DFT results

* Nb₃Cr (Fm3̄m), (110) slab, 6.7 Å thin film: SOGGA (remark: doubtful) density of states within about 0.2 eV of the Fermi level 1.283 states/eV per atom
* γ2-Mn₅Al₈ (R3m), vanadium substituting for aluminum (next to 9 Al and 3 Mn), 1/16 substitution: PBEsol substitution energy -1.13 eV
* ZrRu3C (Pm-3m), Na substituting for Zr, 1 in 8: r2SCAN+D3(BJ) density of states within about 0.4 eV of the Fermi level 0.353 states/eV per atom
* Ti₂GaGe₃ (Pm): PBEsol volume 15.6 Å³/atom